Calculated properties

crystal & symmetry & system & method & remark & result \\
\hline
gas-phase abstraction Rh(acac)3 + CH3 → Rh(CH3C(O)CHC(CH2)O)(acac)2 + CH4 & - & acac: acetylacetonate & transition-state theory with Eckart tunneling on ωB97M-V//ωB97X-D3(BJ) & not checked against measurements & log10 of the reaction probability per collision (100 °C, high-pressure limit) -8.6; log10 of the reaction probability per collision (200 °C, high-pressure limit) -7.8; log10 of the reaction probability per collision (300 °C, high-pressure limit) -7.1; log10 of the reaction probability per collision (400 °C, high-pressure limit) -6.7 \\
an adatom of As on free-standing monolayer 2H-WS2 & - & - & r2SCAN+rVV10 & not checked against measurements & binding energy of the free neutral atom to the sheet (positive if bound) 0.29 eV \\
product complex of the gas-phase protolysis WH2Cp2 + CH3SH → WH2(CH3S)Cp + CpH & - & singlet & PBE0-D3(BJ)//ωB97X-D3(BJ) & not checked against measurements & enthalpy at 298 K relative to the separated reactants 10.0 kJ/mol \\
silicon & No. 227 & N_Si at the (111) extrinsic stacking fault, charge 0, with its carrier, as in a heavily doped crystal & r2SCAN (VASP) & - & Bader charge of N (on the site nearest the fault plane) -2.1 e; shortest N-Si distance (on the site nearest the fault plane) 2.006 Å; displacement of N off its site (on the site nearest the fault plane) 0.01 Å; Bader charge of N (far from the fault) -2.1 e; shortest N-Si distance (far from the fault) 2.013 Å; displacement of N off its site (far from the fault) 0.00 Å \\
hydroxylated (001) surface of monoclinic HfO$_2$ with 7.6 bridging OH groups per nm² & - & C atom (bonded to H and 2 C) of intact adsorbed hexafluoroacetylacetone (enol), coverage 0.95 per nm² & HSE06 ΔSCF on r2SCAN+rVV10 geometries & not checked against measurements; at best metastable, as a reacted form is lower & core-level C 1s binding-energy shift (relative to C bonded to H and 2 C in gaseous Hhfac) -2.23 eV \\
substrate-free ZrO$_2$ film with a thickness of 6 cation layers, cut parallel to the (001) plane of the polar Pca21 crystal & - & polar axis c, with 1 × (O replaced by NH) on each face per 27 Å² cell, faces named by its polarization as cut & HSE06 on r2SCAN+rVV10 geometries & not checked against measurements; the film left that phase as it relaxed, and what it became depends on the search; rough, as the bare film leaves this phase & energy change from the bare film (per O replaced by NH, taking up NH3 and giving off H2O, negative if favorable) 1.108 eV \\
Cr(C$_3$H$_4$N$_2$)$_2$(H$_2$O)$_4$³⁺ (aq) & - & octahedral, quartet, ligand bound by 2 ring N, protonated at ring N ×2; ligand, in any protonation state: pyrazole & B3LYP-D4/C-PCM with no outer waters & - & shortest bond length from Cr to the ligand's ring N 2.009 Å; longest bond length from Cr to the ligand's ring N 2.014 Å; shortest bond length from Cr to water 1.996 Å; longest bond length from Cr to water 2.027 Å \\
HZO & No. 7 & pair made of a tantalum-on-hafnium substitution and the hydrogen interstitial, net spin 0 μB at charge -2 and 1 μB at charge -3 & HISS & the host also self-traps holes; such values missed their lab check & emission width at 0 K (hole capture at charge -3) 0.48 eV \\
Si(001) 2x1 (rest of the surface covered with H) & - & reaction GeCl3* + H* → GeCl2* + HCl(g) (elimination from an adsorbed fragment; the group's Cl leaves with the other site's H) at neighbouring atoms of two dimers in one row (Ge-GeCl3 and Ge-H), 2.36 nm² cell & RPBE//r2SCAN+rVV10 & not checked against measurements & reaction energy (to the separated products, at the best site found) 0.81 eV \\
adsorbate-free Ru(0001) & - & band of the symmetric C-H stretch of CH3 bonded to three Ru (one mode per cell) at the reacting site before the step Me* → CH2* + H* (earlier: Me is adsorbed alone), 1.0 nm² cell & rev-vdW-DF2 & such values missed their lab check in r2SCAN+rVV10 & harmonic wavenumber 2698 cm-1 \\
hydroxylated α-Al$_2$O$_3$(0001) surface with 15.3 bridging OH groups per nm² & - & F atom (in F4W; bonded to W; one of 4 alike) of the adsorbed product of the step O-H* + O-WF5* → (O)2WF4* + HF (earlier: WF6 binds at O-H and loses F as HF), coverage 0.73 per nm² & r2SCAN on r2SCAN+rVV10 geometries & the product may have lower forms & Bader charge of F (ground state) -0.62 e; Bader charge of F (with the core hole, counting its charge) 0.04 e; adsorbate's gain of Bader electrons with the core hole (which overstates the charge transfer) 0.33; range of the initial-state F 1s shifts over the like atoms (highest less lowest) 0.20 eV \\
Ta* on Si-terminated TaSi$_2$(10-12) with Cl preadsorbed at a coverage of 5.2 nm⁻² & - & 1.53 nm² cell & RPBE//rev-vdW-DF2 & the same calculation in rev-vdW-DF2 missed its lab check on clean surfaces; the surface itself rearranges & formation energy (against Ta(s)) 1.50 eV; change in adsorption energy from the clean surface (positive if weaker) 0.76 eV \\
wurtzite aluminum nitride & - & rhenium-on-aluminum substitution, charge +4 & r2SCAN & such values missed their lab check & initial-state N 1s binding-energy shift from the perfect crystal (mean over 3 atoms 1.8 Å from the defect's centre, the lower in value of 2 sorts there) 4.57 eV; initial-state N 1s binding-energy shift from the perfect crystal (one atom 1.8 Å from the defect's centre, the higher in value of 2 sorts there) 4.73 eV; initial-state N 1s binding-energy shift from the perfect crystal (one atom 3.0 Å from the defect's centre) 2.20 eV \\
AlHCl$_2$* dissociation to AlHCl* + Cl* on the RuAl(110) surface exposing both Al and Ru & - & - & r2SCAN+rVV10//rev-vdW-DF2 & the same calculation in rev-vdW-DF2 missed its lab check; the slab's lower magnetic state isn't used & activation barrier from the adsorbed reactant 0.15 eV; energy of the transition state relative to the gas-phase reactant -3.16 eV \\
hexagonal gallium(III) nitride & - & pair made of a manganese-on-gallium substitution and a nitrogen vacancy defect, charge +3, spin 2, about Cs symmetry, nucleus: Ga with 4 N at 1.92 to 1.98 Å, 2.97 Å from the atom with the most spin, mean of 2 alike & PBEsol on HSE06 geometries & the isotropic part lacks core polarization & isotropic ⁶⁹Ga hyperfine coupling a 14.1 MHz; axial ⁶⁹Ga hyperfine coupling b (A∥ = a + 2b) 1.55 MHz \\
4H-SiC & P63mc & Mg on Si's site next to P on C's site, on the quasi-cubic site of C and the quasi-cubic site of Si, net spin 1 μB at charge 0 and 0 μB at charge -1 & DD-r2SCAN & - & mass-weighted displacement ΔQ between the charge states (0/-1) 0.90 amu^½ Å; largest displacement of an atom between the charge states (0/-1) 0.07 Å \\
(0001) face of beta-Si$_3$N$_4$ carrying 6.0 NH$_2$ sites and 6.0 NH sites per nm² & - & band of the scissor of CH2 bonded to two C (2 modes per cell) at the reacting site after the step Ru(chd)(CO)3 → Ru(chd)(CO)2* + CO (chd = 1,3-cyclohexadiene), 1.5 nm² cell & rev-vdW-DF2 & such values missed their lab check in r2SCAN+rVV10; the product may have lower forms & harmonic wavenumber (intensity-weighted mean) 1458 cm-1 \\
gas-phase oxidative addition of SiH$_2$Cl$_2$ at Ir(hfac)(CO)$_2$ to form IrH(SiHCl$_2$)(hfac)(CO)$_2$ & - & hfac: hexafluoroacetylacetonate & ωB97X-D3(BJ) & - & Si-H distance (broken bond, in the product) 2.62 Å; Si-H Mayer bond order (broken bond, in the product) 0.08; Ir-Si distance (new bond in the product) 2.32 Å; Ir-Si Mayer bond order (new bond in the product) 0.95; Ir-H distance (new bond in the product) 1.60 Å; Ir-H Mayer bond order (new bond in the product) 0.82 \\
bixbyite indium(III) oxide & No. 206 & chromium-on-indium substitution, charge +2, spin 1/2, on the In site with 6 O at a mean 2.19 Å, about C2 symmetry, nucleus: O with 1 Cr at 1.73 Å and 2 In at 2.38 to 2.49 Å, 1.73 Å from the atom with the most spin, mean of 2 alike & DD-PBE0 on HSE06 geometries & - & isotropic ¹⁷O hyperfine coupling a 6.87 MHz; axial ¹⁷O hyperfine coupling b (A∥ = a + 2b) -7.91 MHz; quadrupole coupling eQVzz/h of ¹⁷O -3.30 MHz; net spin on the atom (in its Voronoi cell) -0.087 electrons \\
hafnium monocarbide & No. 225 & zinc diffusion via vacancies, on C's site, paired with a vacancy of C, rich limits set by the pure elements or spontaneous vacancies, ignoring other compounds & optB86b-vdW on r2SCAN geometries & the same calculation in r2SCAN missed its lab check; diffusion in real samples may be far faster & activation energy of diffusion with equilibrium vacancies (Hf-rich) 3.63 eV; activation energy of diffusion with equilibrium vacancies (C-rich) 5.04 eV \\
amorphous InGaZnO$_4$ quenched at 3 K/ps & - & In atom (bonded to 5 O; 3.66 Å from the defect) at an O vacancy (charge +2; the missing O was bonded to 1 Ga and 2 Zn; nearest metals Zn at 2.1 Å, Ga at 2.1 Å, Zn at 2.9 Å, In at 2.9 Å and Ga at 3.1 Å) & r2SCAN & not checked against measurements; a learned potential made the glass; includes a lasting rearrangement of the glass; without the cell's charged background, about 0.2 eV higher per unit of positive charge; with the core hole its sign may differ & initial-state In 1s binding-energy shift (relative to its element's mean in the defect-free film) -0.03 eV; initial-state In 1s binding-energy shift (relative to the same atom without the defect) -0.31 eV \\
interstitial H atom near the interface of a SiO$_2$ layer on Si(001) & - & 0.5 Å into the Si from interface 1, bonded to 2 Si at charge +1, bonded to 1 Si at charge -1, Fermi level at the VBM of Si, against H2 molecules & HISS & one site in one model; not checked against measurements & formation energy (charge 0) 1.35 eV \\
hafnon (hafnium orthosilicate) & - & pair made of a boron-on-silicon substitution and an oxygen vacancy defect, charge 0, spin 1/2, about Cs symmetry, nucleus: Hf with 7 O at 2.10 to 2.26 Å, with the most spin & r2SCAN on HSE06 geometries & hardly checked against measurements for such a metal; the orbital term is left out, and may be large; the isotropic part lacks core polarization & isotropic ¹⁷⁷Hf hyperfine coupling a 176 MHz; axial ¹⁷⁷Hf hyperfine coupling b (A∥ = a + 2b) 13.2 MHz \\
cubic yttria & No. 206 & pair made of a calcium-on-yttrium substitution and a zirconium-on-yttrium substitution, charge -1, spin 1/2, on the Y site with 6 O at a mean 2.28 Å and the Y site with 6 O at a mean 2.28 Å, about C1 symmetry, nucleus: O with 1 Zr at 2.15 Å and 3 Y at 2.24 to 2.34 Å, 2.15 Å from the atom with the most spin & r2SCAN on HSE06 geometries & - & quadrupole coupling eQVzz/h of ¹⁷O -0.98 MHz; net spin on the atom (in its Voronoi cell) 0.078 electrons \\
a 6-atom Nb cluster on Cu(100) & - & lowest form found, unreacted with the surface & RPBE & the same calculation in r2SCAN+rVV10 missed its lab check & binding energy per atom against isolated adatoms (positive if bound) 1.92 eV; energy to detach one atom as an isolated adatom 2.54 eV; energy per atom relative to the bulk metal 1.24 eV; binding energy per atom against free atoms (positive if bound) 5.15 eV; energy to split into adsorbed clusters of 4 and 2 atoms 1.55 eV; energy to split into adsorbed clusters of 3 and 3 atoms 2.35 eV \\
substitutional hydrogen on an oxygen site, H_O, in amorphous indium tungsten zinc oxide (In:W:Zn = 3:1:2) & - & charge +1, with H bonded to Zn at 1.68 Å, In at 1.89 Å, and 2.53 Å from the nearest O & r2SCAN & a learned potential made the glass; this method's wavenumbers just missed their lab check & highest harmonic wavenumber of H 1591 cm-1; Bader charge of H -0.45 e \\
tungsten disilicide & No. 139 & diffusion of interstitial nitrogen, at the highest saddle for diffusion in three dimensions, N next to 3 Si & r2SCAN & - & shortest N-Si distance 1.67 Å; distance of N from the nearest ideal Si site 1.07 Å; length of N's hop 1.81 Å \\
bare Ir(111) substrate & - & ordered monolayer of the phosphonic acid C6H6F9O3P (R-PO(OH)2 → RPO3H* + ½ H2, R = 1H,1H,2H,2H-perfluorohexyl), 2.24 molecules per nm², 1 per cell & r2SCAN+rVV10 on rev-vdW-DF2 geometries & this kind of calculation missed its lab check; such changes were mostly too negative & change in work function on coating -0.86 eV \\
GaSb(110) surface without adsorbates & - & neutral Se atom on Sb's site, 1.58 nm² cell & r2SCAN+rVV10 & - & mean length of the Se atom's bonds to the host (in the top atomic layer) 2.53 Å; mean length of the Se atom's bonds to the host (in the second atomic layer) 2.59 Å; mean length of the Se atom's bonds to the host (in the third atomic layer) 2.62 Å; mean length of the Se atom's bonds to the host (in the fourth atomic layer) 2.61 Å; mean length of the Se atom's bonds to the host (in the sixth atomic layer) 2.61 Å \\
the gas-phase ligand exchange HfF4 + BCl3 → HfClF3 + BCl2F & - & - & r2SCAN-D4//ωB97X-D3(BJ) & not checked against measurements & transition-state enthalpy at 298 K (relative to the separated reactants, singlet path, step 2 of 2) -43.9 kJ/mol \\
gaseous Hf(NMe2)3(OAc) & - & name: (acetato)tris(dimethylamido)hafnium & ωB97M-V//ωB97X-D3(BJ) & - & change in the cation's energy on relaxing from the neutral's geometry -0.78 eV \\
a Si vacancy near the interface of SiO2 on the polar faces of 4H-SiC (model 4) & - & 6.4 Å into the 4H-SiC from interface 2, the C face, (000-1), of 4H-SiC against SiO2, at a site bonded to 4 C & HISS & one site in one model; the same calculation in HSE06 missed its lab check & effective correlation energy U (charge -2) 0.38 eV; effective correlation energy U (charge -3) 0.49 eV \\